DFT results

formula	symmetry	case	theory	minimum H-Al distance [Å]
cubic Al (aluminum)	Fm-3m, #225	Si_Al + H_i defect complex, 108-site supercell, 1.91 Å apart, sharing no host neighbours, H beside 3 Al	r²SCAN	1.86